[RPBE//rev-vdW-DF2] dissociation of adsorbed (CH₃)₂NNH₂ to adsorbed N(CH₃)₂ and NH₂ on the Rh(111) surface with NH preadsorbed at a coverage of 7.9 nm⁻², supercell area of 1.01 nm² (remark: the layer rearranges into a higher form than its reference, and a lower one may exist): reaction barrier measured from the adsorbed reactant = 2.42 eV, transition-state energy referenced to the vapour-phase reactant = 2.45 eV